DFT results

rhombohedral Na5CuSb2 [R-3m] by GGA-PBEsol (remark: doubtful) => static permittivity 21
Hg2Zn3SSe4 [R3m], +1.2% biaxial strain in the (11-20) plane by Stillinger-Weber (force field) (remark: without LO-TO splitting) => top optical phonon 403 cm⁻¹